With PBEsol, we obtain for the band of the Zr-O stretch of OH bonded to Zr (mixed with the motion of the slab's own bonds; one mode per cell) at the reacting site after the step Zr-O-H* + HfCl4 → Zr-O-HfCl3* + HCl (earlier: ZrCl4 binds at O-H and loses Cl as HCl, then H2O replaces the grafted group's Cl with OH, releasing HCl (three times)) on hydroxylated α-cristobalite SiO$_2$(101) (single silanols, 4.9 OH/nm²) (supercell cross-section 1.6 nm²) (remark: not checked against measurements; the product may have lower forms; less sure, as it couples to atoms that were held) an infrared intensity I$_⊥$ (per cell, field perpendicular to the surface plane) of 0.1 km/mol.

With r2SCAN+rVV10, we obtain for the band of the antisymmetric deformation of CH3 bonded to N (the higher in wavenumber of 2 such; 2 modes per cell) at the reacting site after the step SiMe3(NMe2) → SiMe3* + NMe2* on bare (111)-oriented Rh (supercell cross-section 1.0 nm²) (remark: not checked against measurements; the product may have lower forms) an infrared intensity I$_⊥$ (per cell, field perpendicular to the surface plane) of 1.7 km/mol.

With PBEsol, we obtain for the band of the antisymmetric C-H stretch of CH3 bonded to three Ru (one mode per cell) at the reacting site before the step Me* + H* → CH4 (earlier: CH4 dissociates at a bond to H) on bare Ru(0001) (1.0 nm² cell) (remark: not checked against measurements) an infrared intensity I$_⊥$ (per cell, field perpendicular to the surface plane) of 0.0 km/mol.

With rev-vdW-DF2, we obtain for the band of the bend of SiH bonded to two Cl and Ge (the lower in wavenumber of 2 such; one mode per cell) at the reacting site after the step SiHCl3(g) → SiHCl2* + Cl* (at two bonded surface atoms (bare Ge and bare Ge)) on H-terminated Si(110) (apart from the reaction site) (supercell cross-section 1.3 nm²) (remark: not checked against measurements; the product may have lower forms) an infrared intensity I$_⊥$ (per cell, field perpendicular to the surface plane) of 57 km/mol.

Calculations on the band of the O-H stretch of OH bonded to three Mo (one mode per cell) at the reacting site after the step H2O → OH* + H* (H2O dissociates at a bond to H) on Mo(110) with 0.5 ML O in threefold hollows, (2×1) (supercell cross-section 1.1 nm²) with rev-vdW-DF2 (remark: not checked against measurements; the product may have lower forms) yield an infrared intensity I$_⊥$ (per cell, field perpendicular to the surface plane) of 32 km/mol.

With PBEsol, we obtain for the band of the rock of CH3 bonded to N (mixed with the antisymmetric deformation of CH3 bonded to N; the highest in wavenumber of 3 such; one mode per cell) at the reacting site before the step O-H* + O-SiMe2(NMe2)* → (O)2SiMe2* + HNMe2 (earlier: SiMe2(NMe2)2 binds at O-H and loses NMe2 as HNMe2) on hydroxylated α-Al2O3(0001), with 15.3 bridging OH per nm² (1.4 nm² cell) (remark: not checked against measurements; rough, from few k-points) an infrared intensity per cell, sum of the two in-plane polarizations of 47 km/mol.

With rev-vdW-DF2, we obtain for the band of the antisymmetric Mo-Cl stretch of Cl bonded to Mo (one mode per cell) at the reacting site after the step N-MoCl4* + NH3 → N-MoCl3(NH2)* + HCl (earlier: MoCl5 binds at N-H and loses Cl as HCl; one surface proton had also moved) on β-Si$_3$N$_4$(0001) functionalized with NH$_2$ at 6.0/nm² and NH at 6.0/nm² (supercell cross-section 1.5 nm²) (remark: not checked against measurements; the product may have lower forms; less sure, as it couples to atoms that were held) an infrared intensity I$_⊥$ (per cell, field perpendicular to the surface plane) of 0.6 km/mol.

With PBEsol, we obtain for the band of the symmetric C-H stretch of CH3 bonded to Si (one mode per cell) at the reacting site after the step SiH3CH3(g) → SiH2CH3* + H* (at two bonded surface atoms (bare Ge and bare Ge)) on H-terminated Ge(110) (apart from the reaction site) (supercell cross-section 1.4 nm²) (remark: not checked against measurements; the product may have lower forms) an infrared intensity I$_⊥$ (per cell, field perpendicular to the surface plane) of 1.0 km/mol.